Simulation summary

When MgTiAu2 (Pmmm) is calculated with r²SCAN, the average Mg Bader charge is 1.60 e, the average Ti Bader charge is 1.42 e and the average Au Bader charge is -1.51 e.

We ran r²SCAN on CRu₂SiY (Cmcm) and found that its average Y Bader charge is 1.85 e, its average Ru Bader charge is -0.42 e, its average Si Bader charge is 0.19 e and its average C Bader charge is -1.19 e.

When Pd₂Sc₃Y₂ (C2/m) is calculated with r²SCAN, the local magnetic moment on Y is 0.21 μB and the local magnetic moment on Pd is 0.05 μB.

When Hf₂NiS₄ (Fd-3m) is calculated with r²SCAN, the mean atoms-in-molecules (AIM) basin volume for Ni is 13.4 Å^3, the mean atoms-in-molecules (AIM) basin volume for Hf is 12.4 Å^3 and the mean atoms-in-molecules (AIM) basin volume for S is 23.7 Å^3.